Within r2SCAN+rVV10, Ba4SnP4 (P4_2/nmc) is found to have a field gradient Vzz (P) of 8.60 ×10²¹ V/m² and a field gradient's asymmetry (P) of 0.29.

Within r²SCAN, YPt6Cu (P4/mmm) is found to have a resistivity times mean free path along worst axis of 9.20 ×10⁻¹⁶ Ω m².

TiNbAs2 (P-3m1) was studied in r²SCAN, where its plasma frequency equals 2.25 eV, its rms Fermi velocity equals 2.81 ×10⁵ m/s, its resistivity times mean free path equals 30.7 ×10⁻¹⁶ Ω m², its lowest plasma frequency equals 1.42 eV, its highest plasma frequency equals 2.56 eV and its resistivity times mean free path along best axis equals 24.5 ×10⁻¹⁶ Ω m².

Within r2SCAN with spin–orbit coupling, Sr2ZnP2 (Ibam) is found to have a valence split off energy of 0.058 eV, a valence spin splitting of 0.00 meV, a valence spin splitting coefficient α of 0.00 eV Å, a conduction spin splitting of 0.00 meV and a conduction spin splitting coefficient α of 0.00 eV Å.

Within r²SCAN, Sr3Ag4Si2 (C2/m) is found to have a volume of 25.8 Å³ per atom.

Within r²SCAN, Sr3PdGa10O20 (C2/m) is found to have an energy above hull of 0.0 meV/atom, a cohesive energy of 4.98 eV/atom and a density of 5.24 g/cm³.

Rh4AuIn3 (P4/mmm) was studied in r²SCAN, where its nearest neighbours (Rh–In) equals 2.75 Å and its nearest neighbours (Rh–Au) equals 2.78 Å.

Zr3TiRh2 (P4/mmm) was studied in r²SCAN, where its states at the Fermi level equals 0.72 per eV per atom.

Within r²SCAN, Sc12Fe6In (Im-3) is found to have a net moment of 0.43 μB per atom.

Within r²SCAN, Ag3Bi3TiS8 (R-3m) is found to have a gap slope with pressure of -53.0 meV/GPa, a calculated gap slope with log volume of 3.13 eV, a calculated least direct gap slope with log volume of 3.12 eV and a hydrostatic bulk modulus of 59.0 GPa.

YSc3 (Pmmn) was studied in r²SCAN, where its states at the Fermi level per eV per atom of its element (Y 4d) equals 0.70 and its states at the Fermi level per eV per atom of its element (Sc 3d) equals 0.80.

Within r2SCAN shifted to the HSE06 gap with spin–orbit coupling, CsKIBr (R3m) is found to have a refractive index at long wavelengths of 1.68, an electronic permittivity of 2.82, a refractive index at 589 nm of 1.71, a birefringence at long wavelengths of 0.009, a birefringence at 589 nm of 0.010 and a Abbe number of 30.